Simulation summary

LaTeCl (Pnma, orthorhombic) was studied in DFT (r2SCAN), where its formation energy from the elements equals -2.3 eV/atom.
Within DFT (r2SCAN), PtBa2 (Pnma, orthorhombic) is found to have a formation energy from the elements of -0.7 eV/atom.